gas-phase dissociation Ru(Me-amd)2(CO)2 → Ru(Me-amd)(CO)2 + Me-amd, Me-amd: N,N'-dimethylacetamidinato by r2SCAN-D4//ωB97X-D3(BJ) (remark: not checked against measurements) => bond dissociation energy at 0 K 3.00 eV
monoclinic HfO2 (space group P21/c), Si on Hf's site next to interstitial O, charge +1, at a 3-fold site of O, C1 symmetry by RPBE at r2SCAN's lattice => O-O bond distance at the defect site 1.377 Å, ⟨d(Si–O)⟩ over 2 O neighbors of the defect Si 1.760 Å
bare Ru(0001) surface, reaction [C2H5O]* + Hf(OtBu)4 → OtBu* + [C2H5O]Hf(OtBu)3 (Hf(OtBu)4 = tetrakis(tert-butoxo)hafnium) at a full inhibitor layer of ethanol (bound by EtOH → C2H5O* + ½ H2; 5.7 per nm²), less one molecule per cell,, A = 1.57 nm² per cell by optB88-vdW//r2SCAN+rVV10 (remark: not checked against measurements; an unconfirmed saddle) => TS energy relative to separated reactants 1.00 eV, activation barrier relative to the adsorbed state 2.18 eV
excess Au atom in non-crystalline As2Se3, defect charge +1, ensemble average over cells by HSE06 on r2SCAN geometries (remark: the same calculation in r2SCAN missed its lab check; a learned potential made the glass; the guest binds to a flaw of the glass in some cells) => E_m for migration 10 Å away from the lowest-energy site 0.93 eV
nitrogen vacancy near the SiO2/GaN(1-100) interface, depth 1.8 Å in GaN from interface 2, 4 Ga nearest neighbours by TASK (remark: one site in one model; shallow levels aren't counted; the defect moves or rebonds away from this site; a charge may be bound only by the small cell) => most stable defect charge state with the Fermi energy at the valence-band maximum of GaN 2 e, stable charge state at the CBM of GaN 1 e
clean (100)-oriented TiN surface, MoCl5 adsorbed on a full inhibitor layer of hexanethiol (bound by HexSH → C6H13S* + ½ H2; 5.6 per nm²), A = 1.78 nm² per cell by transition-state theory on optB88-vdW//r2SCAN+rVV10 (remark: not checked against measurements; the adsorbed precursor is ionized, so this holds only at about one per cell; with estimated vibrations) => activation energy for molecular desorption from the Arrhenius equation at 400 °C 0.74 eV, log10[k_des,mol (s⁻¹)] at 250 °C 9.7, log10[k_des,mol (s⁻¹)] at 400 °C 11.3, log10[k_des,mol (s⁻¹)] at 550 °C 12.3
amorphous InGaZnO4 with 6.9 OH per nm², surface Ga atom (bonded to 4 O, and to F of the adsorbate; 1.5 Å below the adsorbate-free surface's top heavy atom) beside reacted F2 (split into F (on Ga and Zn) and F (on Ga)), coverage 0.86 per nm² by PBEsol ΔSCF on r2SCAN+rVV10 geometries (remark: its lab check passed, but had no case like this; one small patch, and a learned potential made the glass; the surface is metastable, as it has a lower form; its calibration, in a metal, may not carry over; other products may be lower) => Ga 2p3/2 binding energy (referenced to the vacuum level of the adsorbate-free surface, calibrated to one measured line) 1122.34 eV
PdBr2 (space group C2/c) by rev-vdW-DF2 (remark: has imaginary modes; on a k-mesh that can miss the band edges) => calculated energy gap 0.6 eV
the reaction Ta(HCl)(NH2)Cl2* → Ta(NH2)Cl2* + HCl* on N-terminated ε-TaN(10-11) by rev-vdW-DF2 (remark: a reactant or product has no intact minimum) => Ta-Cl separation at the saddle point for the dissociating bond 3.14 Å, absolute value of the transition-state imaginary frequency, frozen slab 50 cm⁻¹, q_Bader(ads) at the TS 0.08 e, change in forward activation energy on including zero-point energy -0.02 eV
Ag at the Σ19 (116)[1-10] symmetric tilt grain boundary in bcc Mo, solute replacing Mo at 1.6 Å from the GB plane, coverage of 1 atom per 0.61 nm² by DFT-r2SCAN (remark: this method missed its lab check) => impurity segregation energy with respect to the substitutional position in bulk Mo (negative = attractive) -1.28 eV
CoSi2 (space group Fm-3m), interstitial Pd by PBEsol + defect scattering theory (remark: not checked against measurements) => residual resistivity per atomic percent in the dilute limit 6.68 μΩ cm per at.%
InAl7N8 (indium aluminum nitride) (space group Cm), La incorporated on the In sublattice, atomically ordered alloy by DD-RSH-CAM (remark: a charge may not be stable; less sure for a partly filled d or f shell) => (+1/+2) CTL above the VBM 0.52 eV, (+1/+2) CTL below the CBM 4.71 eV, (0/+1) CTL above the VBM 1.31 eV, (0/+1) CTL below the CBM 3.91 eV
clean Si(111)-2×2 with adatoms, reaction SiH3Cl(g) → SiH2Cl* + H* (dissociative adsorption; SiH2Cl goes to the Si rest atom and H to the Si adatom) at an adatom and the nearest rest atom (bare Si and bare Si), in-plane supercell area of 1.54 nm² by rev-vdW-DF2//r2SCAN+rVV10 (remark: r2SCAN+rVV10 missed its lab check on barriers) => activation energy E_a measured from the adsorbed state 0.50 eV, E_TS relative to the separated reactants 0.11 eV, reverse barrier height 1.94 eV, overall barrier E_b (biggest climb from any state to a downstream state in the energy diagram) 0.50 eV
zinc orthostannate (Zn2SnO4) (space group P4_122), Y incorporated on the Zn sublattice, at the 4c position, 4 × O at ⟨d⟩ = 1.99 Å, Δμ = 0 for every species exchanged, relative to its elemental phase by rev-vdW-DF2 with HSE06 band edges (remark: not checked against measurements) => formation energy (E_F = E_g/2) -5.26 eV, stable charge state q at midgap E_F 1 e
pair of neutral Na and Rh atoms in vacuum, lowest-energy state found, zero impact parameter, as a function of c.m. collision energy by scalar-relativistic MP2 (remark: not checked against measurements) => turning-point distance for a collision energy of 1 eV 1.909 Å, turning-point distance for a collision energy of 3 eV 1.722 Å, turning-point distance for a collision energy of 10 eV 1.445 Å, turning-point distance for a collision energy of 30 eV 1.211 Å, turning-point distance for a collision energy of 100 eV 0.953 Å, turning-point distance for a collision energy of 300 eV 0.713 Å
organosilicate glass (SiCOH) with 25% of its bridges as Si-CH2-Si (Si32C16O48H32 model), one NH3 molecule, at the diffusion bottleneck of one model cell, within a ring of 8 silicon, 3 carbon and 5 oxygen atoms, centred 2.3 Å from the nearest atom of the undistorted glass, with a closest contact of 1.88 Å between H and H by r2SCAN on r2SCAN+rVV10 geometries (remark: not checked against measurements; the glass is a bond-switching model) => bottleneck energy of the easiest permeation path through the glass, relative to the permeant in vacuum 0.35 eV, diffusion energy barrier ΔE_diff (top of the easiest pathway through the glass, with the lowest-energy site as zero) 0.62 eV
2×1-reconstructed (100) face of germanium with one hydrogen atom chemisorbed on every dimer atom, band of the twist of CH2 bonded to C and N (3 modes per cell) at the reacting site after the step Ge-H* + Hf(NEtMe)4 → Ge-Hf(NEtMe)3* + HNEtMe, in-plane cell area of 1.3 nm² by r2SCAN+rVV10 (remark: the product may have lower forms) => intensity-weighted centroid of the harmonic frequencies 1314 cm⁻¹
amorphous Al2O3 surface bearing 7.2 OH groups per nm², reaction O-[C4H12NSi]* + MoOF4 → O-MoOF3* + [C4H12NSi]F at a full inhibitor layer of bis(dimethylamino)dimethylsilane (bound by SiMe2(NMe2)2 + H* → SiC4H12N* + C2H7N; 1.8 per nm²), surface cell area 1.11 nm², p = 10 Pa by transition-state theory on r2SCAN+rVV10 (remark: not checked against measurements; from a constrained structure, not a true saddle; one patch of a glass that a learned potential made; other bonds change too; the slab has a lower form; with estimated vibrations) => log10 of the net rate per site in s⁻¹ at 250 °C, ignoring competing reactions -4.2, log10 of the net rate per site in s⁻¹ at 400 °C, ignoring competing reactions -3.1, log10 of the net rate per site in s⁻¹ at 550 °C, ignoring competing reactions -2.6
zinc-blende boron arsenide, Mo incorporated on the B sublattice by r2SCAN with HSE06 band edges (remark: less sure for a partly filled d or f shell) => (0/+1) CTL above the VBM 0.67 eV, (0/+1) CTL below the CBM 1.15 eV, (-1/0) CTL above the VBM 1.29 eV, (-1/0) CTL below the CBM 0.54 eV
gas-phase dissociation AlH(NHtBu) → AlH + NHtBu by PBE0-D3(BJ)//ωB97X-D3(BJ) (remark: not checked against measurements) => bond dissociation energy at 0 K 2.85 eV
Fe on S's site in free-standing monolayer 2H-MoS2 by r2SCAN+rVV10 (remark: a lower bound, as the guest's own compounds aren't counted; not checked against measurements) => formation energy at q = 0 under molybdenum-rich conditions with body-centered cubic iron as the Fe source 2.70 eV, formation energy at q = 0 under sulfur-rich conditions with body-centered cubic iron as the Fe source 4.09 eV
monoclinic (P21/c) Hf0.5Zr0.5O2 with Y on 6.25% and Ge on 3.12% of cation sites and compensating vacancies on 1.56% of O sites, fully relaxed, single Zr15Hf14Y2GeO63 SQS by r2SCAN+rVV10 => average AIM (Bader) charge of Y 2.24 e, average AIM (Bader) charge of Hf 2.72 e, average AIM (Bader) charge of Zr 2.68 e, average AIM (Bader) charge of Ge 2.46 e, average AIM (Bader) charge of O -1.35 e
transition state in the aqueous cleavage of the Ge-H bond of Ge(SiH3)3-H (a cluster model of SiGe) by OH⁻, 3 further explicit waters, etchant at 1 mol/L, direct path with no adduct; at this point: 2 Ge-O bonds form, Ge-H breaks and H transfer by B3LYP-D4/C-PCM => Ge–H(leaving group) distance 2.223 Å, modulus of the imaginary frequency ω_i 987 cm⁻¹
gas-phase ligand exchange IrCp(CO)2 + AlH3 → IrH(CO)2 + AlH2Cp by transition-state theory with Eckart tunneling on ωB97M-V//ωB97X-D3(BJ) (remark: not checked against measurements; in ωB97M-V at 300 °C it's limited by the products' separation, so only an upper bound; one step's saddle wasn't found in DFT) => log10 of the bimolecular rate constant in cm³/(molecule·s) at 100 °C (high-pressure limit) -23.7, log10 of the bimolecular rate constant in cm³/(molecule·s) at 200 °C (high-pressure limit) -20.2, log10 of the bimolecular rate constant in cm³/(molecule·s) at 300 °C (high-pressure limit) -18.0, log10 of the bimolecular rate constant in cm³/(molecule·s) at 400 °C (high-pressure limit) -17.1